First-principles data

1. Lu2 O2 Te1 (space group #164): MACE-MPA-0 (machine-learned potential) lowest q = 0 optical phonon frequency ν_opt (minus sign if imaginary) 85.54 cm^-1
2. Au2 Cd1 S4 Si1 (space group #31): PBEsol lowest q = 0 optical phonon frequency ν_opt (minus sign if imaginary) 14.30 cm^-1, mean clamped-ion dielectric constant 8.150, n_avg (long-wavelength limit, mean over directions) 2.855
3. As1 Nb1 S1 (space group #71), +3% [001] uniaxial strain: PBEsol lowest q = 0 optical phonon frequency ν_opt (minus sign if imaginary) 36.11 cm^-1
4. Ga1 O6 Sr2 Ta1 (space group #12): PBEsol lowest q = 0 optical phonon frequency ν_opt (minus sign if imaginary) 43.96 cm^-1
5. 1T-HfSe2 (space group P-3m1), +1.5% shear strain between [1-100] and [0001]: LDA lowest q = 0 optical phonon frequency ν_opt (minus sign if imaginary) 93.36 cm^-1
6. As1 Ga5 N4 (space group #119): r2SCAN lowest q = 0 optical phonon frequency ν_opt (minus sign if imaginary) 77.53 cm^-1
7. Au1 In2 Pd1 (space group #164), biaxially strained by +1.5% in the (0001) plane: r2SCAN lowest q = 0 optical phonon frequency ν_opt (minus sign if imaginary) 81.62 cm^-1
8. As4 Ba3 Zn2 (space group #12), lattice fixed to that of Ba3Zn2P4: PBEsol lowest q = 0 optical phonon frequency ν_opt (minus sign if imaginary) 66.92 cm^-1
9. As1 Ga2 Sb1 (space group #156), under 8 GPa pressure: PBEsol lowest q = 0 optical phonon frequency ν_opt (minus sign if imaginary) 21.99 cm^-1
10. La1 Rh1 Si3 (space group #107): PBEsol lowest q = 0 optical phonon frequency ν_opt (minus sign if imaginary) 130.1 cm^-1
11. K2Sn2PSb (space group P3m1): MACE-MPA-0 (machine-learned potential) lowest q = 0 optical phonon frequency ν_opt (minus sign if imaginary) 31.70 cm^-1
12. W2 Zr3 (space group #139), lattice fixed to that of Ta3W2: r2SCAN lowest q = 0 optical phonon frequency ν_opt (minus sign if imaginary) 69.47 cm^-1
13. Cr1 S1 (space group #194): HSEsol (remark: not the ground state; doubtful) lowest q = 0 optical phonon frequency ν_opt (minus sign if imaginary) -730.8 cm^-1
14. Ca1 F6 V1 Zn1 (space group #149), biaxially strained by +3.6% in the (0001) plane: AM05 lowest q = 0 optical phonon frequency ν_opt (minus sign if imaginary) 107.2 cm^-1
15. Hg1 Sc2 Se2 Te2 (space group #5), lattice fixed to that of HgGa2Se2Te2: HSE06 lowest q = 0 optical phonon frequency ν_opt (minus sign if imaginary) 25.59 cm^-1
16. Al1 Ba2 Ga1 (space group #160), (0001) plane strained biaxially by +4.5%, remaining dimensions unchanged: HSE06 lowest q = 0 optical phonon frequency ν_opt (minus sign if imaginary) 44.13 cm^-1
17. Ni5SiAs (space group P4/mmm): HSEsol lowest q = 0 optical phonon frequency ν_opt (minus sign if imaginary) 148.9 cm^-1
18. NiCuTe (space group F-43m): MACE-MPA-0 (machine-learned potential) lowest q = 0 optical phonon frequency ν_opt (minus sign if imaginary) 108.5 cm^-1
19. Ag1 Ca2 Sb1 (space group #225): PBEsol lowest q = 0 optical phonon frequency ν_opt (minus sign if imaginary) 64.26 cm^-1
20. As1 Ga4 N2 Sb1 (space group #25): r2SCAN lowest q = 0 optical phonon frequency ν_opt (minus sign if imaginary) -104.9 cm^-1
21. W2Ni (space group Cmmm), on the lattice of W2Mo: r2SCAN lowest q = 0 optical phonon frequency ν_opt (minus sign if imaginary) -75.87 cm^-1
22. Nb1 Ni2 Si2 (space group #139), lattice fixed to that of ZrNi2Si2: HSE06 lowest q = 0 optical phonon frequency ν_opt (minus sign if imaginary) 97.98 cm^-1
23. Ga3 Ni1 Pt2 Y3 (space group #189): PET-OMat-S (machine-learned potential) lowest q = 0 optical phonon frequency ν_opt (minus sign if imaginary) 79.40 cm^-1
24. Hf1 Nb2 Ru3 (space group #123): PET-OMat-S (machine-learned potential) lowest q = 0 optical phonon frequency ν_opt (minus sign if imaginary) 77.49 cm^-1